formula; space group; system; functional; remark; result
bare Al(111); -; "gain peak (mostly the rock of CH3 bonded to N; the higher in wavenumber of 2 such) in the infrared difference spectrum (after less before, reacting groups only, field normal to the surface, 20 cm-1 line width) of the step SiMe3(NMe2) → SiMe3* + NMe2*, 1.1 nm² cell"; r2SCAN+rVV10; "such values missed their lab check in r2SCAN+rVV10; the product may have lower forms"; harmonic normal-mode frequency 1258 cm⁻¹
10-cation-layer free-standing (112̄0) slab of hexagonal wurtzite ZnO (P63mc); -; with 1 × (O replaced by 2 Cl) on each face per 29 Å² cell; r2SCAN+rVV10; not checked against measurements; "cation interlayer distance d_1,2, counted from the surface and averaged over the two sides of the slab 1.778 Å; cation interlayer distance d_2,3, counted from the surface and averaged over the two sides of the slab 1.510 Å; cation interlayer distance d_3,4, counted from the surface and averaged over the two sides of the slab 1.678 Å; cation interlayer distance d_4,5, counted from the surface and averaged over the two sides of the slab 1.578 Å; cation interlayer distance d_5,6, counted from the surface and averaged over the two sides of the slab 1.647 Å"
amorphous-phase TiO₂; -; reaction Ti-O + CH3OH → Ti-OCH3 + H-O of one molecule with one Ti-O bond, at one 1.84 Å bond picked for a low transition state, with the attacked Ti bonded to 6 O, and the leaving O to 2 Ti at an angle of 101° to the bond; r2SCAN+rVV10; "this method missed its lab check on reaction energies; a learned potential made the glass; other bonds change too; the search is unsure in glasses with a metal; includes a lasting rearrangement of the glass"; overall reaction energy from the free gas molecule and guest-free glass to the product (negative if downhill) 0.01 eV
bare GaN(10-10); -; band of the Ga-N stretch of N bonded to three Ga and Hf (one mode per cell) at the reacting site after the step Hf(NMe2)4 → Hf(NMe2)3* + NMe2*, 1.0 nm² cell; DFT-PBEsol; the product may have lower forms; harmonic normal-mode frequency 519 cm⁻¹
tetragonal rutile tin dioxide; -; pair made of Sn-site Zn and O-site F, charge 0, spin 1/2, about Cs symmetry, nucleus: Sn with 6 O at 2.01 to 2.08 Å, 4.71 Å from the atom with the most spin; DFT-HSE06; -; Voronoi atomic spin population ρ 0.000 electrons
free-standing HfO₂ slab (parent phase: tetragonal P42/nmc, orientation: (101), cation layers: 6); -; indexed on a 3.6 × 3.6 × 5.2 Å cell, bare, doped with 2 La for Hf and 1 O vacancy per 45 Å² cell, dopants in the outermost cation layer; r2SCAN+rVV10; "not checked against measurements; the doped film is only metastable"; "mean doping-induced bond-vector change in cation layer 1 from the dopant-side face 0.47 Å; mean doping-induced bond-vector change in cation layer 2 from the dopant-side face 0.43 Å; mean doping-induced bond-vector change in cation layer 3 from the dopant-side face 0.11 Å; mean doping-induced bond-vector change in cation layer 4 from the dopant-side face 0.04 Å; mean doping-induced bond-vector change in cation layer 5 from the dopant-side face 0.01 Å; mean doping-induced bond-vector change in cation layer 6 from the dopant-side face 0.01 Å"
amorphous In-Ga mixed oxide with a molar In-to-Ga ratio of 1:5; -; "O atom (bonded to 4 Ga; 2.26 Å from the defect) at an O vacancy (charge +2; the missing O was bonded to 3 Ga; nearest metals Ga at 2.0 Å, Ga at 2.0 Å, Ga at 2.3 Å, Ga at 2.8 Å and Ga at 3.0 Å)"; DFT-r2SCAN; "such values missed their lab check; a learned potential made the glass"; "¹⁷O QCC (C_Q) -2.17 MHz; EFG asymmetry parameter η 0.33"
AlN; F-43m; in tension along [100], other stresses relaxed; DFT-r2SCAN; -; "strain perpendicular to both the pulling direction and [010] at 15% axial extension -3.6 %; strain perpendicular to both the pulling direction and [010] at 17.5% axial extension -3.9 %; strain perpendicular to both the pulling direction and [010] at 20% axial extension -4.2 %"
gaseous NiCl2(C2H4); -; name: dichloro(ethylene)nickel; binary-encounter-Bethe (BEB) theory on G0W0 levels//ωB97X-D3(BJ); not checked against measurements; "electron-impact ionization rate constant (Maxwellian EEDF, Te = 2 eV) 2.9e-16 m³/s; electron-impact ionization rate constant (Maxwellian EEDF, Te = 3 eV) 2.7e-15 m³/s; electron-impact ionization rate constant (Maxwellian EEDF, Te = 5 eV) 1.8e-14 m³/s; electron-impact ionization rate constant (Maxwellian EEDF, Te = 10 eV) 9.9e-14 m³/s"
In₂O₃ with an amorphous structure; -; O atom (bonded to 4 In at 2.14 to 2.39 Å), defect-free, quenched sample 5; DFT-r2SCAN; "such values missed their lab check; a learned potential made the glass"; "¹⁷O QCC (C_Q) 2.47 MHz; EFG asymmetry parameter η 0.40"
single Ta adatom at an A step (with a square microfacet) of Au(111); -; -; r2SCAN+rVV10; "this method missed its lab check on barriers; the adatom is metastable, as it's lower once it enters or rearranges the surface; it may sink or react before it hops"; "diffusion barrier for hops on the terrace above the step 0.063 eV; hop barrier for an adatom attached at the step's foot, moving along the step 0.615 eV"
gaseous Nb(CF3)Cl4⁺; -; doublet, cation of: tetrachloro(trifluoromethyl)niobium; ωB97X-D3(BJ); -; "q_Hirshfeld(Nb) 0.80 e; Hirshfeld charge on the CF₃ group 0.14 e; Hirshfeld charge on each Cl atom 0.01 e; spin population (Hirshfeld) of the niobium atom 0.07; Hirshfeld-integrated spin density ρs on the trifluoromethyl group 0.82; Hirshfeld atomic spin population of each Cl 0.03"
disilicon dinitride oxide (Si₂N₂O); Cmc2₁; Si-site Ge, net spin 1 μB at charge -1 and 0 μB at charge -2; DFT-HSE06; "one charge is never the lowest (negative U); it has rearranged away from the named sites; the same atoms are lower as another defect; such energies were too low in their lab check"; "vertical photoionization energy for electron emission from charge state -2 3.92 eV; classical (Franck-Condon) emission energy for radiative hole capture at charge -2 2.68 eV"
pristine ruthenium (0001) substrate; -; "surface Ru atom (bonded to 9 Ru, and to Cl of the adsorbate; level with the adsorbate-free surface's top heavy atom; one of 2 alike) beside intact adsorbed SiMe2Cl2, coverage 0.99 per nm²"; r2SCAN+rVV10; at best metastable, as a reacted form is lower; "smallest bond length d(Ru–Ru) 2.60 Å; maximum bond distance r_max(Ru–Ru) 2.74 Å; d(Ru–Cl_ads) 2.62 Å"
diffusion of Cl along the Σ11 (113)[11̄0] symmetric tilt GB in fcc Ag; -; -; DFT-r2SCAN; this method missed its lab check; "substitutional Cl energy relative to the most stable Cl site there 0.00 eV; substitutional chlorine–silver vacancy pair energy relative to the most stable chlorine state there 0.29 eV; relative energy of the Cl interstitial or interstitialcy, referenced to the most stable Cl state there 1.29 eV"
monoclinic HfO2; P21/c; Lu on Hf's site next to a vacancy of O, charge -1, on the O site with 4 Hf at 2.14 to 2.25 Å, atom: Hf with 6 O at 2.05 to 2.23 Å, 2.2 Å from the defect; HSE06 ΔSCF on r2SCAN geometries; "such values missed their lab check, which had only other elements; the frozen core may make Hf's shifts 10 to 20% too large"; Hf 4f BE shift vs. pristine crystal -0.98 eV